According to rev-vdW-DF2, an ordered monolayer of the phosphonic acid C6H7O3P (R-PO(OH)2 → RPO3H* + H*, R = phenyl, H* on a surface anion) on bare (001) surface of the monoclinic polymorph of ZrO₂ (1-molecule cell, 3.73 molecules/nm²) (remark: this kind of calculation missed its lab check; includes a rearrangement of the surface) has a monolayer thickness (from the uncoated surface's top atom to the molecules', not counting H) of 5.1 Å. At the rev-vdW-DF2 level, an ordered monolayer of the phosphonic acid C4H11O3P (R-PO(OH)2 → RPO3* + H2, R = butyl) on unmodified rhodium (111) (1-molecule cell, 3.22 molecules/nm²) (remark: this kind of calculation missed its lab check) shows a monolayer thickness (from the uncoated surface's top atom to the molecules', not counting H) of 5.4 Å.